Relaxed structures from a DFT study of the reaction GeH3CH3(g) → GeH2CH3* + H* (dissociative adsorption) at neighbouring atoms of two dimers in one row (bare Si and bare Si) on otherwise H-covered Si(001)-2×1

They can include metastable forms and reference structures, such as a clean host or a free molecule. Learned potentials proposed many of the starting structures, and made any amorphous part.

A slab (CGeH52Si112), relaxed in r2SCAN+rVV10 with the first 64 atoms held:
166
Lattice="15.3748 0 0 0 15.3748 0 0 0 27.5" pbc="T T F"
H 1.922 0.789 6
H 5.766 0.789 6
H 9.609 0.789 6
H 13.453 0.789 6
H 1.922 3.055 6
H 5.766 3.055 6
H 9.609 3.055 6
H 13.453 3.055 6
H 1.922 4.633 6
H 5.766 4.633 6
H 9.609 4.633 6
H 13.453 4.633 6
H 1.922 6.899 6
H 5.766 6.899 6
H 9.609 6.899 6
H 13.453 6.899 6
H 1.922 8.476 6
H 5.766 8.476 6
H 9.609 8.476 6
H 13.453 8.476 6
H 1.922 10.742 6
H 5.766 10.742 6
H 9.609 10.742 6
H 13.453 10.742 6
H 1.922 12.32 6
H 5.766 12.32 6
H 9.609 12.32 6
H 13.453 12.32 6
H 1.922 14.586 6
H 5.766 14.586 6
H 9.609 14.586 6
H 13.453 14.586 6
Si 1.922 1.922 6.968
Si 5.766 1.922 6.968
Si 9.609 1.922 6.968
Si 13.453 1.922 6.968
Si 1.922 5.766 6.968
Si 5.766 5.766 6.968
Si 9.609 5.766 6.968
Si 13.453 5.766 6.968
Si 1.922 9.609 6.968
Si 5.766 9.609 6.968
Si 9.609 9.609 6.968
Si 13.453 9.609 6.968
Si 1.922 13.453 6.968
Si 5.766 13.453 6.968
Si 9.609 13.453 6.968
Si 13.453 13.453 6.968
Si 0 1.922 8.327
Si 3.844 1.922 8.327
Si 7.687 1.922 8.327
Si 11.531 1.922 8.327
Si 0 5.766 8.327
Si 3.844 5.766 8.327
Si 7.687 5.766 8.327
Si 11.531 5.766 8.327
Si 0 9.609 8.327
Si 3.844 9.609 8.327
Si 7.687 9.609 8.327
Si 11.531 9.609 8.327
Si 0 13.453 8.327
Si 3.844 13.453 8.327
Si 7.687 13.453 8.327
Si 11.531 13.453 8.327
Si 3.883 -0.001 9.689
Si 7.657 0.001 9.687
Si 11.563 0.001 9.685
Si 15.34 0 9.686
Si 3.871 3.842 9.68
Si 7.651 3.844 9.681
Si 11.563 3.845 9.684
Si 15.34 3.843 9.682
Si 3.878 7.689 9.684
Si 7.657 7.687 9.683
Si 11.57 7.686 9.68
Si 15.343 7.688 9.684
Si 3.875 11.533 9.682
Si 7.653 11.53 9.686
Si 11.56 11.53 9.687
Si 15.34 11.531 9.685
Si 1.919 3.84 10.957
Si 9.605 3.835 10.957
Si 1.923 7.69 10.958
Si 9.616 7.696 10.951
Si 1.921 11.533 10.957
Si 9.605 11.539 10.964
Si 1.923 15.371 10.957
Si 9.61 15.366 10.961
Si 5.76 3.833 11.117
Si 13.452 3.838 11.124
Si 5.77 7.7 11.125
Si 13.454 7.694 11.126
Si 5.759 11.543 11.123
Si 13.451 11.537 11.126
Si 5.772 15.363 11.136
Si 13.451 15.369 11.128
Si 1.921 1.918 12.273
Si 9.607 1.916 12.275
Si 1.917 5.764 12.268
Si 9.622 5.771 12.261
Si 1.924 9.612 12.276
Si 9.616 9.608 12.279
Si 1.923 13.452 12.278
Si 9.591 13.452 12.29
Si 5.767 1.919 12.527
Si 13.449 1.917 12.527
Si 5.742 5.763 12.502
Si 13.46 5.765 12.517
Si 5.772 9.624 12.524
Si 13.449 9.617 12.528
Si 13.435 13.451 12.538
Si 5.797 13.447 12.552
Si 7.769 5.724 13.735
Si 0.107 1.917 13.766
Si 3.734 1.917 13.766
Si 7.796 1.904 13.77
Si 11.419 1.909 13.769
Si 0.109 5.763 13.766
Si 3.727 5.759 13.763
Si 11.433 5.757 13.761
Si 0.107 9.615 13.765
Si 3.741 9.617 13.768
Si 11.425 9.662 13.776
Si 7.793 9.787 13.769
Si 7.818 13.362 13.817
Si 11.402 13.431 13.779
Si 0.103 13.452 13.764
Si 3.745 13.451 13.763
Si 8.464 7.75 14.678
Si 10.848 7.706 14.944
Si 0.715 3.84 14.985
Si 3.123 3.838 14.984
Si 8.416 3.832 14.986
Si 10.822 3.839 14.983
Si 0.712 7.69 14.979
Si 3.12 7.687 14.972
Si 0.716 11.534 14.988
Si 3.124 11.537 14.989
Si 10.71 11.54 15.016
Si 8.388 15.341 14.98
Si 0.718 15.37 14.985
Si 3.126 15.369 14.985
Si 10.799 15.362 14.986
Si 8.286 11.542 15.294
H 7.839 7.723 16.282
H 11.39 11.527 16.35
H 0.184 -0.001 16.38
H 3.66 0.001 16.38
H 7.87 0.008 16.381
H 11.337 0.004 16.379
H 0.182 3.844 16.38
H 3.66 3.848 16.378
H 7.87 3.871 16.376
H 11.348 3.855 16.381
H 0.189 7.686 16.378
H 3.642 7.666 16.374
H 11.211 7.68 16.393
H 0.181 11.529 16.382
H 3.658 11.532 16.385
H 5.453 9.168 16.889
H 6.35 10.52 17.596
C 6.08 9.473 17.726
Ge 7.695 8.419 17.756
H 9.002 9.164 17.943
H 7.635 7.151 18.6
H 5.526 9.321 18.653

A slab (CGeH52Si112), relaxed in r2SCAN+rVV10 with the first 64 atoms held:
166
Lattice="15.3748 0 0 0 15.3748 0 0 0 27.5" pbc="T T F"
H 1.922 0.789 6
H 5.766 0.789 6
H 9.609 0.789 6
H 13.453 0.789 6
H 1.922 3.055 6
H 5.766 3.055 6
H 9.609 3.055 6
H 13.453 3.055 6
H 1.922 4.633 6
H 5.766 4.633 6
H 9.609 4.633 6
H 13.453 4.633 6
H 1.922 6.899 6
H 5.766 6.899 6
H 9.609 6.899 6
H 13.453 6.899 6
H 1.922 8.476 6
H 5.766 8.476 6
H 9.609 8.476 6
H 13.453 8.476 6
H 1.922 10.742 6
H 5.766 10.742 6
H 9.609 10.742 6
H 13.453 10.742 6
H 1.922 12.32 6
H 5.766 12.32 6
H 9.609 12.32 6
H 13.453 12.32 6
H 1.922 14.586 6
H 5.766 14.586 6
H 9.609 14.586 6
H 13.453 14.586 6
Si 1.922 1.922 6.968
Si 5.766 1.922 6.968
Si 9.609 1.922 6.968
Si 13.453 1.922 6.968
Si 1.922 5.766 6.968
Si 5.766 5.766 6.968
Si 9.609 5.766 6.968
Si 13.453 5.766 6.968
Si 1.922 9.609 6.968
Si 5.766 9.609 6.968
Si 9.609 9.609 6.968
Si 13.453 9.609 6.968
Si 1.922 13.453 6.968
Si 5.766 13.453 6.968
Si 9.609 13.453 6.968
Si 13.453 13.453 6.968
Si 0 1.922 8.327
Si 3.844 1.922 8.327
Si 7.687 1.922 8.327
Si 11.531 1.922 8.327
Si 0 5.766 8.327
Si 3.844 5.766 8.327
Si 7.687 5.766 8.327
Si 11.531 5.766 8.327
Si 0 9.609 8.327
Si 3.844 9.609 8.327
Si 7.687 9.609 8.327
Si 11.531 9.609 8.327
Si 0 13.453 8.327
Si 3.844 13.453 8.327
Si 7.687 13.453 8.327
Si 11.531 13.453 8.327
Si 7.656 0 9.687
Si 11.562 0 9.685
Si 15.341 -0.001 9.686
Si 3.872 3.843 9.681
Si 7.651 3.844 9.682
Si 11.561 3.845 9.683
Si 15.341 3.843 9.682
Si 3.878 7.688 9.684
Si 7.657 7.687 9.683
Si 11.569 7.685 9.679
Si 15.343 7.688 9.683
Si 3.876 11.533 9.682
Si 7.652 11.531 9.686
Si 11.561 11.532 9.684
Si 15.34 11.532 9.684
Si 3.883 15.373 9.689
Si 1.92 3.84 10.958
Si 9.603 3.835 10.958
Si 1.923 7.691 10.958
Si 9.615 7.695 10.952
Si 1.921 11.535 10.956
Si 9.608 11.543 10.959
Si 1.923 15.372 10.957
Si 9.609 15.363 10.963
Si 5.759 3.834 11.12
Si 13.451 3.837 11.122
Si 5.77 7.699 11.126
Si 13.454 7.694 11.124
Si 5.759 11.543 11.125
Si 13.451 11.539 11.123
Si 5.773 15.361 11.138
Si 13.45 15.367 11.127
Si 1.921 1.919 12.274
Si 9.608 1.914 12.273
Si 1.916 5.765 12.269
Si 9.618 5.771 12.264
Si 1.922 9.614 12.273
Si 9.619 9.613 12.269
Si 1.923 13.452 12.278
Si 9.587 13.45 12.294
Si 5.767 1.918 12.528
Si 13.45 1.916 12.526
Si 5.742 5.765 12.508
Si 13.458 5.763 12.512
Si 5.774 9.623 12.524
Si 13.448 9.62 12.522
Si 13.434 13.451 12.539
Si 5.799 13.445 12.556
Si 7.769 5.725 13.747
Si 0.107 1.916 13.766
Si 3.735 1.916 13.767
Si 7.797 1.898 13.768
Si 11.42 1.905 13.768
Si 0.103 5.761 13.762
Si 3.724 5.764 13.77
Si 11.434 5.755 13.759
Si 0.103 9.62 13.759
Si 3.738 9.62 13.765
Si 11.425 9.669 13.769
Si 7.802 9.789 13.758
Si 7.819 13.349 13.827
Si 11.4 13.427 13.78
Si 0.102 13.452 13.764
Si 3.745 13.45 13.764
Si 8.48 7.757 14.668
Si 10.865 7.709 14.939
Si 0.711 3.84 14.984
Si 3.119 3.837 14.985
Si 8.423 3.822 14.984
Si 10.827 3.836 14.981
Si 0.696 7.692 14.97
Si 3.099 7.696 14.968
Si 0.715 11.534 14.988
Si 3.124 11.537 14.99
Si 10.704 11.538 15.02
Si 8.389 15.336 14.981
Si 0.717 15.37 14.986
Si 3.126 15.368 14.986
Si 10.8 15.36 14.986
Si 8.278 11.525 15.311
H 11.394 11.523 16.348
H 0.183 0 16.38
H 3.659 0.002 16.381
H 7.873 0.012 16.383
H 11.339 0.005 16.379
H 0.179 3.846 16.38
H 3.654 3.846 16.381
H 7.886 3.844 16.378
H 11.351 3.852 16.38
H 5.738 5.861 16.437
H 0.177 7.688 16.371
H 3.594 7.693 16.378
H 11.223 7.688 16.389
H 8.097 7.827 16.36
H 5.9 9.017 16.403
H 0.177 11.526 16.381
H 3.66 11.526 16.385
Ge 6.724 8.046 17.225
C 6.004 6.264 17.414
H 6.735 5.612 17.888
H 5.104 6.309 18.027
H 7.276 8.649 18.507

A slab (CGeH52Si112), relaxed in r2SCAN+rVV10 with the first 64 atoms held:
166
Lattice="15.3748 0 0 0 15.3748 0 0 0 27.5" pbc="T T F"
H 1.922 0.789 6
H 5.766 0.789 6
H 9.609 0.789 6
H 13.453 0.789 6
H 1.922 3.055 6
H 5.766 3.055 6
H 9.609 3.055 6
H 13.453 3.055 6
H 1.922 4.633 6
H 5.766 4.633 6
H 9.609 4.633 6
H 13.453 4.633 6
H 1.922 6.899 6
H 5.766 6.899 6
H 9.609 6.899 6
H 13.453 6.899 6
H 1.922 8.476 6
H 5.766 8.476 6
H 9.609 8.476 6
H 13.453 8.476 6
H 1.922 10.742 6
H 5.766 10.742 6
H 9.609 10.742 6
H 13.453 10.742 6
H 1.922 12.32 6
H 5.766 12.32 6
H 9.609 12.32 6
H 13.453 12.32 6
H 1.922 14.586 6
H 5.766 14.586 6
H 9.609 14.586 6
H 13.453 14.586 6
Si 1.922 1.922 6.968
Si 5.766 1.922 6.968
Si 9.609 1.922 6.968
Si 13.453 1.922 6.968
Si 1.922 5.766 6.968
Si 5.766 5.766 6.968
Si 9.609 5.766 6.968
Si 13.453 5.766 6.968
Si 1.922 9.609 6.968
Si 5.766 9.609 6.968
Si 9.609 9.609 6.968
Si 13.453 9.609 6.968
Si 1.922 13.453 6.968
Si 5.766 13.453 6.968
Si 9.609 13.453 6.968
Si 13.453 13.453 6.968
Si 0 1.922 8.327
Si 3.844 1.922 8.327
Si 7.687 1.922 8.327
Si 11.531 1.922 8.327
Si 0 5.766 8.327
Si 3.844 5.766 8.327
Si 7.687 5.766 8.327
Si 11.531 5.766 8.327
Si 0 9.609 8.327
Si 3.844 9.609 8.327
Si 7.687 9.609 8.327
Si 11.531 9.609 8.327
Si 0 13.453 8.327
Si 3.844 13.453 8.327
Si 7.687 13.453 8.327
Si 11.531 13.453 8.327
Si 7.656 0 9.686
Si 11.564 0 9.684
Si 15.34 0 9.686
Si 3.871 3.843 9.68
Si 7.652 3.844 9.681
Si 11.566 3.845 9.682
Si 15.342 3.843 9.683
Si 3.878 7.689 9.684
Si 7.658 7.687 9.683
Si 11.57 7.686 9.68
Si 15.343 7.688 9.684
Si 3.873 11.533 9.682
Si 7.652 11.53 9.686
Si 11.558 11.529 9.689
Si 15.339 11.532 9.685
Si 3.882 15.373 9.688
Si 1.92 3.842 10.959
Si 9.608 3.831 10.953
Si 1.923 7.691 10.959
Si 9.616 7.694 10.953
Si 1.92 11.535 10.957
Si 9.603 11.536 10.966
Si 1.923 15.372 10.957
Si 9.611 15.361 10.959
Si 5.76 3.835 11.116
Si 13.454 3.839 11.125
Si 5.77 7.701 11.125
Si 13.454 7.694 11.127
Si 5.757 11.546 11.122
Si 13.451 11.537 11.127
Si 5.772 15.362 11.135
Si 13.451 15.368 11.128
Si 1.921 1.92 12.274
Si 9.611 1.912 12.269
Si 1.92 5.767 12.271
Si 9.624 5.765 12.257
Si 1.922 9.613 12.274
Si 9.615 9.604 12.285
Si 1.922 13.453 12.278
Si 9.588 13.45 12.292
Si 5.764 1.918 12.522
Si 13.452 1.918 12.528
Si 5.742 5.765 12.501
Si 13.463 5.766 12.519
Si 5.768 9.627 12.521
Si 13.45 9.617 12.531
Si 13.434 13.451 12.54
Si 5.797 13.448 12.553
Si 7.772 5.729 13.728
Si 0.109 1.919 13.768
Si 3.735 1.917 13.766
Si 7.795 1.898 13.758
Si 11.42 1.905 13.768
Si 0.113 5.766 13.77
Si 3.731 5.766 13.769
Si 11.434 5.757 13.76
Si 0.109 9.616 13.767
Si 3.738 9.622 13.764
Si 11.425 9.668 13.78
Si 7.784 9.805 13.771
Si 7.817 13.357 13.821
Si 11.399 13.428 13.779
Si 0.102 13.453 13.764
Si 3.744 13.451 13.763
Si 8.467 7.761 14.652
Si 10.849 7.707 14.942
Si 0.718 3.841 14.986
Si 3.127 3.84 14.984
Si 8.414 3.825 14.97
Si 10.82 3.836 14.978
Si 0.72 7.693 14.984
Si 3.129 7.696 14.978
Si 0.718 11.536 14.989
Si 3.126 11.538 14.99
Si 10.7 11.542 15.022
Si 8.387 15.341 14.978
Si 0.719 15.371 14.986
Si 3.127 15.369 14.985
Si 10.797 15.36 14.985
Si 8.272 11.542 15.314
H 7.889 7.952 16.281
H 11.391 11.535 16.349
H 0.185 0.001 16.381
H 3.661 0.002 16.38
H 7.868 0.017 16.379
H 11.335 0.005 16.379
H 0.186 3.845 16.382
H 3.664 3.847 16.379
H 7.864 3.842 16.36
H 11.335 3.854 16.382
H 0.193 7.689 16.382
H 3.663 7.691 16.376
H 11.201 7.679 16.395
H 0.18 11.531 16.382
H 3.661 11.531 16.384
H 6.268 6.176 16.88
H 9.371 5.607 17.512
Ge 7.316 7.071 17.521
C 8.837 6.16 18.283
H 6.705 8.151 18.4
H 9.508 6.883 18.743
H 8.487 5.457 19.039
